Simulation summary

- C18H10Cl2O2Se2 (P-1), at 1 GPa: HSE06+D3 calculated direct gap Eg,dir 1.827 eV
- orthorhombic Hg5STe4 (Imm2): DFT (PBEsol) (remark: without LO-TO splitting) highest Γ-point phonon frequency 239 cm^-1
- orthorhombic CTe2 (carbon ditelluride) (Pnma): r2SCAN+rVV10 average electron effective mass 0.80 m_e
- InGa4P3Sb2 (Imm2), +1.6% uniaxial strain along [001]: DFT (PBEsol) energy relative to the unstrained structure 1.294 meV atom⁻¹, tension-positive uniaxial stress 1.143 GPa
- CrPt9Ag2 (P4/mmm): MACE-MPA-0 (machine-learned potential) lowest Γ-point phonon frequency excluding acoustic modes (imaginary reported as negative) 51.13 cm^-1
- Y2Zn2Tl (P4/mbm): r2SCAN meta-GGA (remark: doubtful) density of states within about 0.2 eV of the Fermi energy 0.586 states/eV per atom
- NiGe2 (Fm-3m): DFT (PBEsol) formation enthalpy -0.24 eV/atom
- hexagonal C2SeSnTa4 (P-6m2), +1.5% uniaxial strain along [1-100]: r2SCAN meta-GGA (remark: doubtful) energy relative to the unstrained structure 1.458 meV atom⁻¹